{"compound": "Na2PdO2", "space_group": "Cmc21", "method": "MACE-MPA-0 (machine-learned potential)", "volume per atom [A^3/atom]": 13.6}
{"compound": "CsZnCuSe2", "space_group": "Cmme, no. 67", "method": "DFT (LDA)", "computed band-gap energy [eV]": 1.77}
{"compound": "TaMoCuPt", "space_group": "Pmmm, no. 47", "method": "DFT-r2SCAN", "ρ [g/cc]": 14.85, "average nearest-neighbor distance [Å]": 2.728, "length of lattice vector a [Å]": 3.762, "b-axis lattice constant [Å]": 3.950, "unit-cell edge length c [Å]": 4.029, "mean bond length between the Cu site and its 12 nearest neighbours [Å]": 2.768}
{"compound": "TaRhAu2", "space_group": "P4/mmm, no. 123", "method": "DFT-PBEsol", "remark": "without LO-TO splitting", "top zone-centre optical mode [cm^-1]": 183}
{"compound": "CsCl-type CaPd", "method": "DFT-r2SCAN", "computed band-gap energy [eV]": 0.00}
{"compound": "VMoSi2", "space_group": "Pmm2, no. 25", "system": "constrained to the TiMoSi2 lattice", "method": "DFT-PBEsol", "average nearest-neighbor distance [Å]": 2.585, "mean bond length between the V site and its 12 nearest neighbours [Å]": 2.738}
{"compound": "HfLu2Au", "space_group": "P4/mmm, no. 123", "method": "HISS", "lowest zone-center optical phonon frequency (negative if imaginary) [cm^-1]": 67.21}
{"compound": "Ac4N2Te3", "space_group": "C2/m, no. 12", "method": "DFT-PBEsol", "volume per atom [A^3/atom]": 30.6}
{"compound": "RbKNaP", "space_group": "F-43m, no. 216", "method": "DFT-r2SCAN", "average electron effective mass [m_e]": 0.18}
{"compound": "VWC", "space_group": "P31m, no. 157", "method": "DFT-r2SCAN", "ρ [g/cc]": 11.76, "average nearest-neighbor distance [Å]": 2.047, "length of lattice vector a [Å]": 5.103, "unit-cell edge length c [Å]": 4.636, "mean bond length between the V site and its 3 nearest neighbours [Å]": 2.021}
{"compound": "monoclinic GaTe", "space_group": "C2/m, no. 12", "method": "HISS+SOC", "computed band-gap energy [eV]": 1.85, "observed": "band gap = 1.8 eV (layered, 0 K)"}
{"compound": "RuAuZn2", "space_group": "Fm-3m", "system": "on the lattice of RuCuZn2", "method": "DFT-r2SCAN", "near-Fermi-level density of states (DOS, window half-width ≈ 0.2 eV) [states/eV per atom]": 0.323, "mean carrier speed at the Fermi energy [10⁵ m/s]": 6.386, "Drude plasma energy ħω_p averaged over directions [eV]": 5.636, "ρ0λ averaged over transport directions [10⁻¹⁶ Ω m²]": 11.62}